Computed values

* the reaction cyclo[C(CH3)N(CH3)SiN(CH3)]* → SiN(C(CH3)(NCH3))(CH3)* on Ru(10-11): r2SCAN+rVV10//rev-vdW-DF2 (remark: not checked against measurements) reaction energy at infinite separation of the adsorbed species -0.78 eV